Calculated properties

Crystal; Space group; Case; Theory; Result
RhIrGa2; Fm-3m, no. 225; (110) surface plane; PET-MAD, on a structure that it relaxed and DFT didn't; "adsorption energy of atomic nitrogen with the structure optimized and evaluated by a machine-learning potential 0.69 eV; adsorption energy of atomic oxygen with the structure optimized and evaluated by a machine-learning potential 0.49 eV; adsorption energy of N relative to that of O from a machine-learned potential (structures relaxed with the same potential) 0.20 eV"
ScOsSi; P-62m; (11-21) surface; learned potential, on a structure that it relaxed and DFT didn't; adsorption energy of atomic nitrogen with the structure optimized and evaluated by a machine-learning potential -1.26 eV
ZrRhAs; Pnma, no. 62; (210) surface plane; learned potential, on a structure that it relaxed and DFT didn't; adsorption energy of atomic nitrogen with the structure optimized and evaluated by a machine-learning potential 0.14 eV
WIr2; Cmcm, no. 63; (001) surface plane; learned potential, on a structure that it relaxed and DFT didn't; "adsorption energy of atomic nitrogen with the structure optimized and evaluated by a machine-learning potential -0.99 eV; adsorption energy of atomic oxygen with the structure optimized and evaluated by a machine-learning potential -0.38 eV; adsorption energy of N relative to that of O from a machine-learned potential (structures relaxed with the same potential) -0.61 eV"